Computed values

According to r2SCAN, monoclinic CsBi(CO3)2 in C2/c has a splitting of the top two valence bands of 0.00 eV.

At the HSE06 level, orthorhombic Cs2Cu2ZrSe4 in C222 shows a computed band gap of 2.62 eV.

At the r²SCAN+rVV10 level, BaCe2Se3 in P-3m1 shows a Vzz at the Ba nucleus of -5.03 ×10²¹ V/m², an asymmetry parameter η of the Ba EFG tensor of 0.00, an absolute value of the nuclear quadrupole coupling constant of barium of 28.7 MHz and a highest Ba NQR frequency of 14.4 MHz.

According to r2SCAN, cubic EuPtSi in P213 has a K0 of 93 GPa.

At the r2SCAN level, La2TiPt3Si4 in P-4m2 shows a La 5d orbital occupancy per atom of 2.2, a lanthanum 5d band centre (filled states only, Fermi level at zero) of -2.80 eV, a La 4f orbital occupancy per atom of 0.2, a lanthanum 4f band centre (filled states only, Fermi level at zero) of -1.87 eV, a Ti 3d orbital occupancy per atom of 2.9 and a titanium 3d band centre (filled states only, Fermi level at zero) of -1.56 eV.

At the r2SCAN level, hexagonal Mg14MnCu in P-6m2 shows a magnetization of 0.14 T and a DOS spin polarization at EF of -12 %.

According to r²SCAN shifted to the HSE06 gap + SOC, CsBiZn2Br8 in R-3 has a computed onset energy in excess of the band gap Eg of 0.08 eV, an E_onset (direct absorption, α = 10/μm) of 3.26 eV, an α_direct at λ = 589 nm of 0.00 per μm and a theoretical maximum power conversion efficiency of a 0.5 μm thick solar cell from direct absorption of 8.4 %.

In experiments on SeO2 (P42/mbc), the refractive index is 1.76 (at 589 nm) and the size of the birefringence is 0.03 (at 589 nm). According to r²SCAN+rVV10 shifted to the HSE06 gap, gamma-selenium(IV) oxide has a n(0) of 2.01, a high-frequency dielectric constant ε∞ of 4.05, a n(589 nm) of 2.06, a Δn (long-wavelength limit) of 0.187, a Δn at 589 nm of 0.208 and a reciprocal dispersive power of 29.

According to r²SCAN+rVV10 shifted to the HSE06 gap, monoclinic KNaAgSb in P21/m has a computed onset energy in excess of the band gap Eg of 0.31 eV, an E_onset (direct absorption, α = 10/μm) of 1.87 eV, an α_direct at λ = 589 nm of 14 per μm and a theoretical maximum power conversion efficiency of a 0.5 μm thick solar cell from direct absorption of 22.4 %.

According to r2SCAN, monoclinic Ba2Sr2Cu3CoO12 in Pm has an O 2p orbital occupancy per atom of 5.0 and an oxygen 2p band centre (filled states only, Fermi level at zero) of -2.24 eV.

According to r2SCAN, orthorhombic Y3Pt4Ge4 in Immm has a single-crystal elastic constant C44 of 66.6 GPa, a single-crystal elastic constant C55 of 67.3 GPa and a single-crystal elastic constant C66 of 70.2 GPa.

According to r2SCAN, orthorhombic Sc3RhIn2AlGe2 in Amm2 has a wavelength of the reflectance dip of 650 nm and a reflectance at the dip of 47 %.

According to r²SCAN+rVV10, Ta3SeBr6Cl in P3m1 has a splitting of the top two valence bands of 0.00 eV.

At the r²SCAN+rVV10 shifted to the HSE06 gap level, monoclinic Tl3Bi2SbTe6 in C2/m shows a n(0) of 5.02, a high-frequency dielectric constant ε∞ of 25.2, a n(589 nm) of 7.21, a Δn (long-wavelength limit) of 0.032, a Δn at 589 nm of 0.192 and an E_onset (direct absorption, α = 1/μm) of 0.96 eV.

At the r²SCAN+rVV10 level, orthorhombic ordered Ga1.5Al0.5Br3 in Cmc21 shows a Vzz at the Al nucleus of -0.66 ×10²¹ V/m², an asymmetry parameter η of the Al EFG tensor of 0.68, an absolute value of the nuclear quadrupole coupling constant of aluminum of 2.35 MHz and a highest Al NQR frequency of 0.655 MHz.

At the r²SCAN+rVV10 level, rhombohedral ordered Cs0.5Li0.5InCl4 in R-3 shows a shortest In–Cl distance of 2.38 Å, a shortest Li–Cl distance of 2.56 Å and a shortest Cs–Cl distance of 3.70 Å.